Compound, Symmetry, System, Method, Remark, Formation enthalpy [eV]
magnesium ruthenium arsenide MgRuAs, Pnma, "neutral Ru vacancy, 24-atom supercell, referenced to the pure elements", HSE06, doubtful: it includes the strain energy of another functional's geometry, 1.12
Mo3VS6Se2, Pm, "neutral Se-on-S antisite (site 2 of 6), 24-atom cell, from the pure elements", r2SCAN+D3(BJ), -, 0.51
MgY4Ag5 intermetallic, P4/mmm, "neutral Ag vacancy (site 3 of 3), 40-atom supercell, referenced to the pure elements", PET-MAD-S 1.6 (machine-learned potential), -, 1.34
Cd2HgZn3Se6, Cm, "neutral Se vacancy (next to 2 Cd and 2 Zn), 36-atom cell, from the pure elements", r2SCAN, -, 2.84
SrLu2O4, Cmcm, "neutral Kr interstitial, 28-atom cell, from the pure elements", PBEsol, -, 6.97
Hf5S8Se2, P3m1, "neutral Se vacancy (site 2 of 2), 45-atom supercell, referenced to the pure elements", rVV10, doubtful, 3.37
scandium osmium germanide Sc4Os7Ge6, Im-3m, "neutral Sc vacancy, 34-atom supercell, referenced to the pure elements", r2SCAN, -, 4.44
Sc4RuCu2Ga intermetallic, R-3m, "neutral Ga vacancy, 32-atom supercell, referenced to the pure elements", r2SCAN, -, 2.18
Ge3Si3N8, Cc, "neutral Ge vacancy (site 1 of 3), 28-atom supercell, referenced to the pure elements", PBEsol, -, 7.46
AlIn6PSb6, P1, "neutral Sb vacancy (site 6 of 6), 28-atom supercell, referenced to the pure elements", r2SCAN, -, 2.63
indium gallium tin oxide In2Ga2SnO8, C2/m, "neutral O vacancy (next to 3 Ga and 1 In), 39-atom supercell, referenced to the pure elements", PBEsol, -, 3.86
TiAgAl2 intermetallic, P4/mmm, "neutral Ti-on-Ag antisite, 32-atom supercell, referenced to the pure elements", SCAN+rVV10, doubtful: it includes the strain energy of another functional's geometry, 0.09